Formula; Functional; Remark; Length of the breaking Rh-I bond in the transition state [Å]; net Bader charge of the adsorbate at the transition state [e]; ZPE correction to the forward barrier [eV]
RhI2* dissociation to RhI* + I* at the (111) surface of rhodium; rev-vdW-DF2; the saddle has no imaginary mode on a rigid slab; 3.41; -0.04; -0.01